With r²SCAN+U+rVV10, we obtain for monoclinic Fe2O2(OH)2·H2O (#4) a formation energy from the elements of -1.36 eV/atom.

With DFT (r2SCAN), we obtain for CsI2Cl (R3m) a formation energy from the elements of -1.10 eV/atom.

Calculations on trigonal Cu2CoSe3 (#164) with r²SCAN+rVV10 yield a formation energy from the elements of -0.22 eV/atom.

Calculations on monoclinic PdIn2GeTe5 (#4) with r²SCAN+rVV10 yield a formation energy from the elements of -0.30 eV/atom.

Calculations on Ta2Ni3CuAl2 (Pn-3m) with DFT (r2SCAN) yield a formation energy from the elements of -0.38 eV/atom.

With DFT (r2SCAN), we obtain for orthorhombic V2SiO4 (#74) a formation energy from the elements of -2.60 eV/atom.

With DFT (r2SCAN), we obtain for tetragonal V2CoH6 (#139) a formation energy from the elements of -0.14 eV/atom.

With DFT (r2SCAN), we obtain for cubic Tc7SiO24 (#221) a formation energy from the elements of -1.47 eV/atom.

Calculations on tetragonal CoPd5CuGaS2 (#119) with DFT (r2SCAN) yield a formation energy from the elements of -0.28 eV/atom.

Calculations on tetragonal SrNd2ZnO5 (#130) (non-spin-polarized) with DFT (r2SCAN) yield a formation energy from the elements of -3.02 eV/atom.

With DFT (r2SCAN), we obtain for trigonal Ca2FeCu2ZnAs4 (#156) a formation energy from the elements of -0.58 eV/atom.

With DFT (r2SCAN), we obtain for hexagonal Ba6ScTaTc4O18 (#186) a formation energy from the elements of -2.78 eV/atom.

With r²SCAN+rVV10, we obtain for triclinic zirconyl nitrate (#2) a formation energy from the elements of -1.31 eV/atom.

Calculations on cubic ZrCoRhIn (#216) with DFT (r2SCAN) yield a formation energy from the elements of -0.58 eV/atom.

With r²SCAN+U, we obtain for LaAgRuO4 (P1) a formation energy from the elements of -1.88 eV/atom.

Calculations on MgPtMoO6 (I41/amd) with DFT (r2SCAN) yield a formation energy from the elements of -1.70 eV/atom.

Calculations on rhombohedral Li3GeS2 (#166) with DFT (r2SCAN) yield a formation energy from the elements of -1.18 eV/atom.

Calculations on orthorhombic Li5AsO (#62) with r²SCAN+rVV10 yield a formation energy from the elements of -1.29 eV/atom.

Calculations on triclinic Mg2MnWN4 (#2) with DFT (r2SCAN) yield a formation energy from the elements of -0.81 eV/atom.

With r²SCANh, we obtain for cubic CsTlGe2Te3 (#198) a formation energy from the elements of -0.40 eV/atom.

With r²SCAN+rVV10, we obtain for trigonal Mg4InPSe4 (#156) a formation energy from the elements of -1.22 eV/atom.

Calculations on triclinic CuMoO3 (#2) with DFT (r2SCAN) yield a formation energy from the elements of -1.62 eV/atom.

Calculations on rhombohedral Li4InO2 (#166) (non-spin-polarized) with DFT (r2SCAN) yield a formation energy from the elements of -1.64 eV/atom.

Calculations on rhombohedral KBi2ScHfOs2O12 (#146) with hybrid DFT (HSE06) yield a formation energy from the elements of -1.80 eV/atom.